Computed values

With PET-MAD-S 1.6+D3(BJ) (machine-learned potential), we obtain for HfTi2S6 (P-31m) (-1% biaxial strain in the (0001) plane) an elastic strain energy of 2.137 meV atom⁻¹ and a mean biaxial stress (tension positive) of -1.728 GPa.

With PET-OMat-S (machine-learned potential), we obtain for LiHSe (Cc) (+1.6% [001] uniaxial strain, lateral dimensions fixed) (remark: doubtful: a control may not isolate what it is meant to, or may not be quite as described) an elastic strain energy of 0.509 meV atom⁻¹ and a uniaxial normal stress (compression negative) of 0.498 GPa.